Compound & Symmetry & Theory & Result \\
\hline
tetragonal Pt4 Sc3 Y1 & P4/mmm & r²SCAN & real permittivity ε′ at 633 nm -6.1; imaginary part of the dielectric function at 633 nm 8.5 \\
cubic Dy1 Po1 & Fm-3m & r2SCAN+rVV10 & d_NN(Dy–Po) 3.13 angstrom \\
rhombohedral Cu2 Mg3 Zn7 & R-3m & r²SCAN & lightness (L*) 89; CIELAB red-green coordinate a* 3; color parameter b* 0.00; chroma in the CIE L*a*b* colour space 3 \\
cubic Al1 Fe1 Nb1 Ni1 & F-43m & r²SCAN & Fe local moment 1.38 μB; Ni local moment 0.71 μB \\
rhombohedral I8 In1 Mn3 & R-3m & r2SCAN+U+rVV10 & d_NN(Mn–I) 2.92 angstrom; d_NN(In–I) 3.06 angstrom \\
orthorhombic Ga1 K1 Sb4 & Pnma & HSE & computed smallest direct gap 0.76 eV; computed E_g^SOC 0.67 eV; computed lowest direct bandgap including spin-orbit interaction 0.67 eV \\
monoclinic Br2 I2 K2 Mg1 & C2/m & r2SCAN+rVV10 & valence-band hole effective mass at an angle of 2° to c 0.56 m_e; hole effective mass along the b axis 8.4 m_e; valence-band hole effective mass at an angle of 2° to the reciprocal axis a* 16 m_e \\
orthorhombic La2 S1 Te2 & Cmc2_1 & r2SCAN+rVV10 & m_e* (DOS) 0.67 m_e; effective density of states at the conduction band edge at room temperature 1.4e+19 per cm³; spacing of the two lowest CBs 0.59 eV; hole effective mass m_h* 2.0 m_e; hole density-of-states effective mass 3.3 m_e; effective valence band density of states (300 K) 1.5e+20 per cm³ \\
hexagonal Mo1 Te2 Zr6 & P-62m & r²SCAN & bulk modulus −V(∂P/∂V) 114 GPa \\
FeClF6 & P21 & r2SCAN+U+rVV10 shifted to the HSE06 gap & long-wavelength limit of the optical refractive index n_∞ 1.63; high-frequency relative permittivity 2.65; n(589 nm) 1.66; long-wavelength birefringence 0.192; 589 nm birefringence 0.205; ν_d 31 \\
orthorhombic B2 Hf1 Mo1 & Amm2 & r²SCAN & bulk modulus K 256 GPa \\
Rb2LiSb & Cmcm & r2SCAN+rVV10 shifted to the HSE06 gap & long-wavelength limit of the optical refractive index n_∞ 2.45; high-frequency relative permittivity 6.01; n(589 nm) 3.14; long-wavelength birefringence 0.061; 589 nm birefringence 0.088; photon energy at which the direct absorption coefficient reaches 1 μm⁻¹ 1.65 eV \\
monoclinic K2 Pm1 Se4 Tb1 & P2/m & r2SCAN+rVV10 & potassium 3p occupation number per atom 6.0; barycentre of the filled part of the K 3p band referenced to the valence band edge E_v -13.08 eV; promethium 5d occupation number per atom 1.8; terbium 5d occupation number per atom 1.8; selenium 4p occupation number per atom 4.9; barycentre of the filled part of the Se 4p band referenced to the valence band edge E_v -1.49 eV \\
triclinic As2 Co1 Cu1 O7 & P1 & r2SCAN+U & E(VB) − E(VB−1) in the spin channel of the valence-band maximum 0.06 eV \\
hexagonal Au1 Ga5 Sc3 & P-62m & r²SCAN & elastic constant C11 172 GPa; elastic constant C12 59.2 GPa; elastic constant C13 71.2 GPa; elastic constant C33 172 GPa; elastic constant C44 83.0 GPa \\
orthorhombic Cu1 Mg1 O6 Pt2 & Cmmm & r²SCAN & shear modulus G 62.5 GPa; Young's modulus 170 GPa; Poisson's ratio ν 0.36; density 8.80 g/cc; bulk modulus −V(∂P/∂V) 205 GPa; universal anisotropy index A^U 2.9 \\